With r2SCAN, we obtain for rutile-type iron dioxide a largest atomic magnetic moment of 2.93 Bohr magnetons, a magnetic polarization J of 0.00 T and a ferromagnetic stabilization energy relative to the lowest competing magnetic order of -198 meV per magnetic atom.
Calculations on Bi3Ge6MoO18 [P3, no. 143] with r2SCAN (remark: the magnetic order is undecided) yield a largest atomic magnetic moment of 1.56 Bohr magnetons, a magnetic polarization J of 0.09 T and a ferromagnetic stabilization energy relative to the lowest competing magnetic order of 0.0 meV per magnetic atom.
Calculations on AlOsCo4 [C2/m, no. 12] with r2SCAN yield a largest atomic magnetic moment of 1.82 Bohr magnetons, a magnetic polarization J of 1.26 T, an abs((N_↑ − N_↓)/(N_↑ + N_↓)) at EF of 39 % and a ferromagnetic stabilization energy relative to the lowest competing magnetic order of 68 meV per magnetic atom.
With r2SCAN, we obtain for Co5Fe3 [Cmmm, no. 65] a largest atomic magnetic moment of 3.05 Bohr magnetons, a magnetic polarization J of 2.35 T, an abs((N_↑ − N_↓)/(N_↑ + N_↓)) at EF of 58 % and a ferromagnetic stabilization energy relative to the lowest competing magnetic order of 140 meV per magnetic atom.
With r²SCAN+U+rVV10, we obtain for Sn2MnO6 [Pbcn, no. 60] a largest atomic magnetic moment of 2.58 Bohr magnetons, a magnetic polarization J of 0.00 T and a ferromagnetic stabilization energy relative to the lowest competing magnetic order of -2 meV per magnetic atom.
Calculations on Al4Co5Re [P4/mmm, no. 123] with r2SCAN yield a largest atomic magnetic moment of 1.25 Bohr magnetons, a magnetic polarization J of 0.00 T, an abs((N_↑ − N_↓)/(N_↑ + N_↓)) at EF of 0.00 % and a ferromagnetic stabilization energy relative to the lowest competing magnetic order of -19 meV per magnetic atom.
Calculations on Zn7CuY16S32 [P-43m, no. 215] with r²SCANh (remark: the magnetic order is undecided) yield a largest atomic magnetic moment of 0.53 Bohr magnetons and a magnetic polarization J of 0.01 T.
With HSE06, we obtain for Al15VW8O48 [P312] (remark: the magnetic order is undecided) a largest atomic magnetic moment of 1.48 Bohr magnetons and a magnetic polarization J of 0.03 T.
Calculations on Ni15Co2Tb2 [R-3m, no. 166] with r2SCAN (remark: 4f moments left out) yield a largest atomic magnetic moment of 1.98 Bohr magnetons, a magnetic polarization J of 0.56 T, an abs((N_↑ − N_↓)/(N_↑ + N_↓)) at EF of 71 % and a ferromagnetic stabilization energy relative to the lowest competing magnetic order of 22 meV per magnetic atom.
With PBEsol, we obtain for dicobalt germanide [Pnma, no. 62] a largest atomic magnetic moment of 0.51 Bohr magnetons, a magnetic polarization J of 0.27 T, an abs((N_↑ − N_↓)/(N_↑ + N_↓)) at EF of 21 % and a ferromagnetic stabilization energy relative to the lowest competing magnetic order of 5 meV per magnetic atom.
Calculations on CuMnBaAs2 [I-4m2, no. 119] with r2SCAN yield a largest atomic magnetic moment of 3.83 Bohr magnetons, a magnetic polarization J of 0.42 T, an abs((N_↑ − N_↓)/(N_↑ + N_↓)) at EF of 100 % and a ferromagnetic stabilization energy relative to the lowest competing magnetic order of 81 meV per magnetic atom.
Calculations on CoFeSi2 [P2_1, no. 4] with r2SCAN yield a largest atomic magnetic moment of 0.74 Bohr magnetons, a magnetic polarization J of 0.28 T, an abs((N_↑ − N_↓)/(N_↑ + N_↓)) at EF of 43 % and a ferromagnetic stabilization energy relative to the lowest competing magnetic order of 24 meV per magnetic atom.
With r²SCAN+rVV10, we obtain for NaRb8 [I4/mmm, no. 139] (remark: the magnetic order is undecided) a largest atomic magnetic moment of 0.07 Bohr magnetons, a magnetic polarization J of 0.00 T and an abs((N_↑ − N_↓)/(N_↑ + N_↓)) at EF of 8 %.
With r2SCAN, we obtain for Tl4Y10C3 [I4/mmm, no. 139] (remark: the magnetic order is undecided) a largest atomic magnetic moment of 0.13 Bohr magnetons, a magnetic polarization J of 0.04 T and an abs((N_↑ − N_↓)/(N_↑ + N_↓)) at EF of 53 %.
Calculations on MoV3O6 [R3, no. 146] with r²SCAN+U+rVV10 yield a largest atomic magnetic moment of 1.59 Bohr magnetons, a magnetic polarization J of 0.00 T and a ferromagnetic stabilization energy relative to the lowest competing magnetic order of -67 meV per magnetic atom.
With r2SCAN, we obtain for Ga2FeZr6 [P-62m, no. 189] a largest atomic magnetic moment of 1.37 Bohr magnetons, a magnetic polarization J of 0.00 T, an abs((N_↑ − N_↓)/(N_↑ + N_↓)) at EF of 0.00 % and a ferromagnetic stabilization energy relative to the lowest competing magnetic order of -11 meV per magnetic atom.